Simulation summary

V2Zr4C3 (space group P31m) by SCAN -> density of electronic states g(E) within roughly 0.2 eV on either side of the Fermi level 0.955 states/eV per atom
Ta2CSi (space group Pmc21) by r2SCAN+D3(BJ) -> density of electronic states g(E) within roughly 0.2 eV on either side of the Fermi level 0.279 states/eV per atom
NbHfSi2C4 (space group P3m1), -1.5% equibiaxial strain in (0001) by optB88-vdW -> density of electronic states g(E) within roughly 0.2 eV on either side of the Fermi level 0.385 states/eV per atom, E(ε) − E(0) 6.291 meV atom⁻¹, ⟨σ∥⟩ (tension positive) -5.237 GPa
V2TiSiC4 (space group P3m1), +0.75% uniaxial strain along [0001] by DFT-HSE06 -> density of electronic states g(E) within roughly 0.2 eV on either side of the Fermi level 0.278 states/eV per atom, E(ε) − E(0) 0.544 meV atom⁻¹, uniaxial tensile stress (negative in compression) 2.045 GPa
WVNbTi (space group F-43m), external pressure of 6 GPa by r2SCAN+D3(BJ) -> density of electronic states g(E) within roughly 0.2 eV on either side of the Fermi level 1.523 states/eV per atom, ⟨vF⟩ 4.071 10⁵ m/s
CsCl-type PdMn, shear strain of +3.6% between the [110] and [001] directions by DFT-PBEsol (remark: not the ground state) -> density of electronic states g(E) within roughly 0.2 eV on either side of the Fermi level 0.587 states/eV per atom, near-EF spin polarization -54.78 %, max. atomic spin moment ms 3.934 μ_B, E(ε) − E(0) 5.580 meV atom⁻¹, stress in shear 3.395 GPa; vs measured: unstrained PdMn (CuAuI type, P4/mmm): ordered moment = 4.4 μB (for Mn, 298 K, neutron diffraction)
CuAuCa2 (space group Fm-3m) by SCAN -> density of electronic states g(E) within roughly 0.2 eV on either side of the Fermi level 0.684 states/eV per atom, ⟨vF⟩ 6.362 10⁵ m/s
Ti5Sn (space group Cmmm) by r2SCAN+D3(BJ) -> density of electronic states g(E) within roughly 0.2 eV on either side of the Fermi level 1.033 states/eV per atom
Mg5InZn (space group P4/mmm) by DFT (LDA) (remark: doubtful: the k-mesh, or the interpolation on it, may be too coarse) -> density of electronic states g(E) within roughly 0.2 eV on either side of the Fermi level 0.415 states/eV per atom
GaZnAuSr (space group R3m) by DFT-PBEsol -> density of electronic states g(E) within roughly 0.2 eV on either side of the Fermi level 0.605 states/eV per atom, ⟨vF⟩ 4.887 10⁵ m/s, Voigt–Reuss–Hill shear modulus 23.19 GPa, Hill Young's modulus EH 60.95 GPa, elastic stiffness constant C11 115.5 GPa, elastic stiffness constant C12 57.95 GPa
ZrAuIn (space group P63/mmc) by DFT (LDA) -> density of electronic states g(E) within roughly 0.2 eV on either side of the Fermi level 0.376 states/eV per atom
Pt2MgSi2 (space group C2/m) by rev-vdW-DF2 -> density of electronic states g(E) within roughly 0.2 eV on either side of the Fermi level 0.290 states/eV per atom
SnSi5 (space group P3m1), at the lattice parameters of GeSi5 by DFT-r2SCAN -> density of electronic states g(E) within roughly 0.2 eV on either side of the Fermi level 0.060 states/eV per atom
B11 AgTi, shear strain of +1.2% between the [100] and [001] directions by DFT-HSE06 -> density of electronic states g(E) within roughly 0.2 eV on either side of the Fermi level 0.304 states/eV per atom, ⟨vF⟩ 4.310 10⁵ m/s, E(ε) − E(0) 0.465 meV atom⁻¹, stress in shear 0.707 GPa
CoMo (space group P4/mmm), -1% equibiaxial strain in (001) by DFT (LDA) -> density of electronic states g(E) within roughly 0.2 eV on either side of the Fermi level 0.588 states/eV per atom, ⟨vF⟩ 5.824 10⁵ m/s, E(ε) − E(0) 4.018 meV atom⁻¹, ⟨σ∥⟩ (tension positive) -5.298 GPa
Sn2Pt (space group Pnnm) by DFT-HSE06 -> density of electronic states g(E) within roughly 0.2 eV on either side of the Fermi level 0.425 states/eV per atom
In4BAs4Sb (space group R3m) by AM05 -> density of electronic states g(E) within roughly 0.2 eV on either side of the Fermi level 0.076 states/eV per atom
InCd3La6 (space group Pmm2) by DFT-PBEsol (remark: doubtful) -> density of electronic states g(E) within roughly 0.2 eV on either side of the Fermi level 1.235 states/eV per atom
Sc2SiSe (space group R-3m) by DFT-r2SCAN -> density of electronic states g(E) within roughly 0.2 eV on either side of the Fermi level 0.189 states/eV per atom, ⟨vF⟩ 5.463 10⁵ m/s, ħω_p (directional average) 2.630 eV, Drude plasma frequency for light polarized in the basal plane 2.773 eV, intraband plasma energy for polarisation parallel to the c axis 2.316 eV, ρ × λ (directional average) 41.78 10⁻¹⁶ Ω m²
ZrTa2C2Si (space group I4mm) by r2SCAN+SOC -> density of electronic states g(E) within roughly 0.2 eV on either side of the Fermi level 0.313 states/eV per atom
InZnScY (space group F-43m) by DFT (LDA) -> density of electronic states g(E) within roughly 0.2 eV on either side of the Fermi level 0.807 states/eV per atom, ⟨vF⟩ 2.783 10⁵ m/s
Ti4V2C3 (space group P31m) by mBEEF -> density of electronic states g(E) within roughly 0.2 eV on either side of the Fermi level 0.987 states/eV per atom
Au2PdCuIn2 (space group P-4m2) by DFT-r2SCAN -> density of electronic states g(E) within roughly 0.2 eV on either side of the Fermi level 0.333 states/eV per atom
Al3Co2Ag (space group P4/mmm) by LAK -> density of electronic states g(E) within roughly 0.2 eV on either side of the Fermi level 0.442 states/eV per atom
PtAsS (space group Pmn21) by DFT-HSE06 -> density of electronic states g(E) within roughly 0.2 eV on either side of the Fermi level 0.483 states/eV per atom
Zn6NbZr (space group P4/mmm) by optB88-vdW -> density of electronic states g(E) within roughly 0.2 eV on either side of the Fermi level 0.521 states/eV per atom
ordered Ta0.5Nb2.5Co (space group I4/mmm) by DFT (LDA) -> density of electronic states g(E) within roughly 0.2 eV on either side of the Fermi level 1.105 states/eV per atom
GaZn2Lu3 (space group P4/mmm) by DFT-PBEsol -> density of electronic states g(E) within roughly 0.2 eV on either side of the Fermi level 0.741 states/eV per atom, Voigt–Reuss–Hill shear modulus 40.55 GPa, Hill Young's modulus EH 103.3 GPa, elastic stiffness constant C11 104.3 GPa, elastic stiffness constant C12 58.40 GPa, elastic stiffness constant C13 64.04 GPa
HfAlS (space group P4/nmm), on the lattice of HfGaS by HSEsol+SOC -> density of electronic states g(E) within roughly 0.2 eV on either side of the Fermi level 0.202 states/eV per atom
Zn2Nb (space group P6/mmm) by WC -> density of electronic states g(E) within roughly 0.2 eV on either side of the Fermi level 0.403 states/eV per atom, ⟨vF⟩ 3.562 10⁵ m/s
Sc2LuN (space group R-3m) by MS-PBEl -> density of electronic states g(E) within roughly 0.2 eV on either side of the Fermi level 1.252 states/eV per atom, ⟨vF⟩ 1.675 10⁵ m/s
Ag4Au (space group I4/m), external pressure of 10 GPa by DFT-HSE06 -> density of electronic states g(E) within roughly 0.2 eV on either side of the Fermi level 0.204 states/eV per atom